Computed values

r2SCANh run on monoclinic yttrium oxide finished: net spin moment = 0.00 μ_B/atom
DFT-r2SCAN run on RuO2 (space group P42/mnm), (100) surface finished: surface energy σ = 1.73 J/m²
r2SCAN+rVV10 run on HfTiMnNiSi2 (space group P31m), (2-1-11) surface finished: surface energy σ = 2.54 J/m²
DFT-r2SCAN run on YZnGaO4 (space group P2/m) finished: theoretical VBM–CBM gap = 2.67 eV
r2SCAN+U run on MnFe2In3O9 (space group Cmcm) finished: μ₀M (noncollinearity allowed) = 0.11 T, net magnetic moment per magnetic atom with unconstrained spin directions = 0.58 μB
r2SCAN+rVV10 run on MgBeB4C4(010) (space group Cm) finished: E_vac − E_VBM = 4.81 eV
DFT-r2SCAN run on Li3Co3Ga4 (space group P-3) (remark: the magnetic order is undecided) finished: net spin moment = 0.52 μ_B/atom
DFT-HSE06 run on MnFe2F8 (space group Cmmm) finished: theoretical VBM–CBM gap = 2.62 eV
DFT-r2SCAN run on CsV2As2 (space group I4/mmm) finished: formation enthalpy = -0.58 eV atom⁻¹
r2SCAN+rVV10 run on Ag2Nb2S5 (space group Pmm2) finished: net spin moment = 0.00 μ_B/atom
DFT-r2SCAN run on RbOsO4 (space group I41/amd) finished: volume = 19.5 A^3/atom
HSE06 with spin-orbit coupling run on K2P (space group R-3m) finished: theoretical VBM–CBM gap = 0.68 eV
DFT-r2SCAN run on V2AgAl (space group P4/mmm) finished: net spin moment = 0.00 μ_B/atom
DFT-r2SCAN run on LaFe4Al8 (space group P1) finished: volume = 15.4 A^3/atom
DFT-r2SCAN run on PtGe3 (space group Cmce) finished: crystallographic density Dx = 9.81 g/cc, decomposition energy ΔEd (compound minus competing phases) = 185 meV atom⁻¹, atomisation energy per atom = 4.40 eV atom⁻¹, N(EF) = 0.34 per eV per atom
DFT-r2SCAN run on HfBeSi (space group P6_3/mmc) finished: net spin moment = 0.00 μ_B/atom
DFT (LDA) run on Nb3Mn3GaGe2 (space group P-62m) finished: formation enthalpy = -0.30 eV atom⁻¹
r2SCAN+rVV10 run on Ti4Te5 (space group C2/m) finished: volume = 24.8 A^3/atom
DFT-r2SCAN run on Ti3Mn3Ge2Si(11-22) (space group P-62m) finished: surface energy σ = 2.08 J/m²
DFT-r2SCAN run on Y4Co18NiOs (space group Imm2) finished: self-consistent anisotropy field Ba at the r2SCAN level = 4.3 T, magnetic hardness parameter κ (self-consistent r2SCAN) = 1.42, upper bound on the magnetic energy product calculated self-consistently with r²SCAN = 224 kJ/m³, magnetisation μ_0M computed with the r²SCAN functional = 1.06 T
DFT-r2SCAN run on Fe3RuAl4 (space group I4/mmm) finished: net spin moment = 0.24 μ_B/atom
r2SCAN+U run on Ba2FeCrO5 (space group P4/nmm) (remark: the magnetic order is undecided) finished: net spin moment = 0.22 μ_B/atom
r2SCAN+U run on Cr4O7 (space group P-1) finished: bulk modulus = 216 GPa
DFT-r2SCAN run on Gd2CrNiSi4(111) (space group Pmmn) finished: surface energy σ = 1.54 J/m²
r2SCAN+rVV10 run on Cu2AuAsS4 (space group I-42m), (213) surface finished: surface energy σ = 0.41 J/m²
r2SCAN+rVV10 run on Bi2ZrSnS6 (space group Cmc2_1) finished: net spin moment = 0.00 μ_B/atom
DFT-r2SCAN run on Sr2MgIrO6 (space group I4/m) finished: volume = 12.2 A^3/atom
DFT-HSE06 run on Ga3As2P (space group Imm2) finished: volume = 22.0 A^3/atom
DFT-r2SCAN run on Ga2Ge3N4 (space group P1) finished: crystallographic density Dx = 5.51 g/cc, decomposition energy ΔEd (compound minus competing phases) = 64 meV atom⁻¹, atomisation energy per atom = 4.34 eV atom⁻¹
r2SCAN+rVV10 run on ordered Hg0.5Cd0.5Ge0.5Si0.5P2(103) (space group I-4) (remark: may be polar) finished: surface energy σ = 0.94 J/m²
r2SCANh run on sodium gallium hydride (NaGaH4) (space group P2_1/c) finished: formation enthalpy = -0.02 eV atom⁻¹
DFT-r2SCAN run on Ba2InF7 (space group P2_12_12_1) finished: crystallographic density Dx = 5.40 g/cc, decomposition energy ΔEd (compound minus competing phases) = 7 meV atom⁻¹, atomisation energy per atom = 4.95 eV atom⁻¹